First-principles data

Task: estimate the DFT-HSE06 result for interstitial Mg in HfZrO4 [P21] (an ordered alloy, with the pure elements as reservoirs) (remark: a lower state may be missing; not checked against measurements).
Answer: ΔH_f (E_F = E_VBM + E_g/2) 0.42 eV, most stable charge state with the Fermi level at midgap 2 e, defect formation energy at the valence band maximum (q = +2) -5.32 eV, defect formation energy at the valence band maximum (q = +1) -0.52 eV and defect formation energy at the valence band maximum (q = 0) 4.47 eV

Task: estimate the BEEF-vdW on rescaled rev-vdW-DF2 geometries result for Si substituting for one Mo atom at a depth of 0.7 Å in Mo(111) (remark: the same calculation in rev-vdW-DF2 missed its lab check on pure metals).
Answer: substitution energy of Si for Mo relative to bulk Si and bulk Mo -1.16 eV and seg. energy (ref. like site at depth 5.2 Å, negative favors this site) -1.06 eV

Task: estimate the LAK + Boltzmann transport with a constant relaxation time result for BaIrGe3 [I4mm] (r2SCAN structure) (remark: the same calculation in r2SCAN missed its lab check on Hall coefficients for a constant mean free path; the mean Hall coefficient's sign depends on the scattering that is assumed).
Answer: ordinary Hall coefficient R_0 at 295 K in a weak field parallel to a (negative for electron-like carriers) 2.16 ×10⁻¹⁰ m³/C, ordinary Hall coefficient R_0 in the low-field limit (T = 295 K, H ∥ c, negative for electrons) 5.85 ×10⁻¹⁰ m³/C and orientation-averaged normal Hall coefficient at 295 K (low field, negative for n-type conduction) 3.39 ×10⁻¹⁰ m³/C

Task: estimate the r²SCAN + SOC + Boltzmann transport with a constant mean free path result for CuHf₄Si₄ [C2/m, monoclinic] (structure optimized with r2SCAN, axes chosen so that a > c > b) (remark: the same calculation in r2SCAN missed its lab check).
Answer: orientation-averaged normal Hall coefficient at 295 K (low field, negative for n-type conduction) 6.64 ×10⁻¹⁰ m³/C

Task: estimate the ωB97M-V/SMD//B3LYP-D4 with no outer waters result for [Ag(C₂H₇NO)(H₂O)]⁺ in aqueous solution (distorted T-shaped, singlet, ligand bound by 1 alcohol OH and 1 amine N, protonated at coordinated alcohol O; ligand, in any protonation state: ethanolamine).
Answer: WBI of the Ag–N bond to the ligand's amino group 0.28, Wiberg bond order from Ag to the ligand's alcohol OH 0.04 and Ag–O(water) Wiberg bond order 0.17

Task: estimate the DLPNO-CCSD(T)/CBS//B3LYP-D4 plus ωB97M-V/SMD solvation result for the aqueous reaction H2O2 + Si(GeH3)4 → H2O + Si(GeH3)3(OGeH3) (undissociated molecules at 1 mol/L in pure water, no explicit solvent) (remark: checked against only a few measurements).
Answer: ΔG_rxn at 25 °C -405.2 kJ/mol

Q: What does DFT-r2SCAN give for lithium metatantalate [R3c, rhombohedral] (structure type LiNbO₃, shear plane (011̄2), shear direction [01̄11], other σ_ij = 0)?
A: The lowest phonon frequency at 17.5% shear strain (small-supercell wavevectors, translational modes excluded, negative if imaginary) is 2.90 THz.

Task: estimate the LAK on r²SCAN geometries result for an O atom (neighbours Zn at 1.99 Å (which has 4 O), In at 2.08 Å (5 O), In at 2.08 Å (5 O); 2.75 Å from the defect) at an O vacancy (charge 0; the missing O was bonded to 1 In and 2 Ga; nearest metals Ga at 1.6 Å, Ga at 1.6 Å, In at 2.1 Å, Zn at 3.2 Å and In at 3.2 Å) in non-crystalline In–Ga–Zn oxide with [In]:[Ga]:[Zn] = 2:1:1 (remark: such values missed their lab check; a learned potential made the glass; the sign means little, as η is near 1).
Answer: ¹⁷O quadrupolar coupling constant C_Q 3.37 MHz and EFG asymmetry parameter η 0.99

Q: What does harmonic transition-state theory on rev-vdW-DF2 give for on Co(0001), the step BH₂OC(CH₃)(CHC(CH₃)(O))(a) → acac(a) + BH₂(a) (acac: acetylacetonate) (remark: this method missed its lab check on barriers)?
A: The log10 of the rate constant of the forward reaction in s⁻¹ at 200 °C is 4.2, the log10 of the rate constant of the forward reaction in s⁻¹ at 300 °C is 5.8, the log10 of the rate constant of the forward reaction in s⁻¹ at 400 °C is 7.0, the base-10 logarithm of the per-site reverse rate constant in s⁻¹ at 300 °C and unit coverages is 8.2 and the log10 of the fraction of gas-phase collisions with the surface that lead to reaction at 300 °C is 0.0.

Task: estimate the DFT-r2SCAN result for SiGe (space group F-43m) doped with Sb to 1.5×10²¹ cm⁻³ (6.25% substitution of Ge) (ordered alloy host at its undoped r2SCAN lattice constants, with a periodic neutral impurity array) (remark: not checked against measurements; rough, as the carriers share unlike valleys).
Answer: mean normal strain (ε_xx + ε_yy + ε_zz)/3 on freeing the cell 0.418 %, lattice strain Δa/a_0 normalised by the number of dopant atoms per unit volume 2.85 Å^3 and calculated energy gap change attributable purely to doping-induced lattice strain 0.019 eV

Q: What does scalar-relativistic r²SCAN give for an isolated Ge⁰–Pt⁰ atom pair (classical trajectories on the repulsive branch of the lowest potential curve found, at the stated c.m. energy) (remark: not checked against measurements)?
A: The σ_m at 100 eV is 4.63 Å², the σ_m at 300 eV is 3.06 Å², the σ_m at 1000 eV is 1.73 Å² and the σ_m at 3000 eV is 0.969 Å².

Task: estimate the scalar-relativistic LDA result for an isolated He⁰–Mn⁰ atom pair (lowest state found, head-on (180° c.m. scattering), c.m. energies) (remark: not checked against measurements).
Answer: closest-approach distance at 1000 eV 0.2173 Å and closest-approach distance at 3000 eV 0.1155 Å

Q: What does RPBE on rescaled r²SCAN geometries give for chlorine trapped by the titanium vacancy in titanium disilicide [Fddd, orthorhombic] (4 Ti and 6 Si around Cl, with one Si hop giving V_Si + Si_Ti) (remark: not checked against measurements)?
A: The interstitial Cl–vacancy binding energy without zero-point correction (positive = attractive) is 2.66 eV and the trapping energy of interstitial chlorine at the vacancy (positive if trapping is favourable, including r2SCAN zero-point energy) is 2.66 eV.

Task: estimate the DFT-r2SCAN result for the Si_Ga-V_Ga associate in gallium monoarsenide (q = -2).
Answer: Bader charge on a single As atom at 1.2 Å from the defect centre -0.58 e, mean Bader charge on 2 As atoms at 3.0 Å from the defect centre -0.51 e, mean Bader charge on 2 As atoms at 3.1 Å from the defect centre -0.76 e, mean Bader charge on 2 Ga atoms at 3.3 Å from the defect centre 0.64 e, mean Bader charge on 2 Ga atoms at 3.4 Å from the defect centre 0.63 e and Bader charge on a single As atom at 4.0 Å from the defect centre -0.53 e

Task: estimate the DFT-PBEsol result for diffusion of the Al self-interstitial along the Σ5 (310)[001] symmetric tilt grain boundary in CsCl-type NiAl (remark: not checked against measurements).
Answer: [001] migration barrier 1.14 eV

Task: estimate the RPBE result for Ir(111) with one in four surface atoms substituted by Ti (remark: the added element's arrangement is assumed).
Answer: WF 5.06 eV